According to r2SCAN+rVV10, a tetragonal P4mm KNbO3(001) slab between two TiC(001) contacts held at the same potential (16 cation planes thick, ending in NbO2 below and KO above, rock-salt TiC strained to fit the film, abrupt single-domain model, polarized toward the top interface, at the interface that the polarization points away from) (remark: not checked against measurements; the electrode is strained by up to 8.1%) has an areal density of contacts between niobium in the film and titanium in the electrode of 25.4 per nm², a shortest Nb(film)–Ti(electrode) distance of 3.05 angstrom and an average length of interfacial contacts between Nb atoms of the film and Ti atoms of the electrode of 3.06 angstrom.